Q: What does r2SCAN give for ordered Cd0.25Hg0.25Zn0.5S [P-42m, #111] (+5.4% [110]/[001] shear strain)?
A: The energy relative to the unstrained cell is 6.629 meV/atom and the shear stress is 1.761 GPa.

Task: estimate the PBEsol result for ordered Cd0.5Hg0.5S0.5Te0.5 [Cm, #8] (+3.6% [010]/[001] shear strain).
Answer: energy relative to the unstrained cell 1.886 meV/atom and shear stress 0.572 GPa

Task: estimate the r2SCAN result for Ag1 Cu4 Li5 [Cmmm, #65] (-2.25% [100] uniaxial strain, lateral dimensions fixed) (remark: doubtful).
Answer: energy relative to the unstrained cell 2.011 meV/atom

Task: estimate the r2SCAN result for As3 B4 Ga2 Sb3 [P3m1, #156] ((0001) plane strained biaxially by +2%, remaining dimensions unchanged).
Answer: energy relative to the unstrained cell 10.67 meV/atom and mean in-plane stress, positive in tension 4.323 GPa

Q: What does r2SCAN give for Ba2N2F [C2/c] (-2% biaxial strain in the (001) plane) (remark: doubtful)?
A: The energy relative to the unstrained cell is 3.884 meV/atom.

Task: estimate the r2SCAN result for fergusonite LuNbO4 ([100] axis strained uniaxially by +1.6%).
Answer: energy relative to the unstrained cell 0.928 meV/atom and uniaxial stress, positive in tension 1.392 GPa

Q: What does r2SCAN give for Ca2 N4 Se1 Sr6 [R3m, #160] ((0001) plane strained biaxially by +1.6%, remaining dimensions unchanged)?
A: The energy relative to the unstrained cell is 4.003 meV/atom and the mean in-plane stress, positive in tension is 1.449 GPa.

Q: What does r2SCAN give for Ba3 Nb2 O9 Sr1 [P-3m1, #164] (-2.4% isotropic strain within the (0001) plane)?
A: The energy relative to the unstrained cell is 11.74 meV/atom and the mean in-plane stress, positive in tension is -5.118 GPa.

Q: What does r2SCAN give for Al2 As2 In1 N1 [P3m1, #156] ((0001) plane strained biaxially by -1.5%, remaining dimensions unchanged)?
A: The energy relative to the unstrained cell is 6.305 meV/atom and the mean in-plane stress, positive in tension is -3.363 GPa.

Q: What does PBEsol+D3(BJ)-ATM give for Al2 Se5 [I4/m, #87] (+0.5% isotropic strain within the (001) plane)?
A: The energy relative to the unstrained cell is 0.266 meV/atom and the mean in-plane stress, positive in tension is 0.378 GPa.

Q: What does r2SCAN give for Cd3Zn2Se2Te3 [Imm2] (+2% biaxial strain in the (010) plane, other dimensions held)?
A: The energy relative to the unstrained cell is 7.892 meV/atom and the mean in-plane stress, positive in tension is 2.025 GPa.

Task: estimate the PET-OMAD-S (machine-learned potential) result for corundum-type Ga2O3 (+1% isotropic strain within the (10-10) plane).
Answer: energy relative to the unstrained cell 2.157 meV/atom and mean in-plane stress, positive in tension 3.486 GPa

Task: estimate the PBEsol result for herzenbergite (SnS) (+1.5% isotropic strain within the (001) plane).
Answer: energy relative to the unstrained cell 1.653 meV/atom and mean in-plane stress, positive in tension 0.757 GPa

Task: estimate the HSE06 result for Cu2 Ni1 P4 Pt1 Sr4 [Imm2, #44] ((001) plane strained biaxially by +2%, remaining dimensions unchanged).
Answer: energy relative to the unstrained cell 8.788 meV/atom and mean in-plane stress, positive in tension 3.240 GPa

Task: estimate the PBEsol result for L12 Pd3Sn [Pm-3m] (+3% biaxial strain in the (110) plane).
Answer: energy relative to the unstrained cell 23.48 meV/atom and mean in-plane stress, positive in tension 7.955 GPa

Q: What does r²SCAN+D3(BJ) give for ordered W0.25Mo0.75SeTe [P3m1, #156] (+3.38% [1-100]/[11-20] shear strain)?
A: The energy relative to the unstrained cell is 5.071 meV/atom and the shear stress is 2.098 GPa.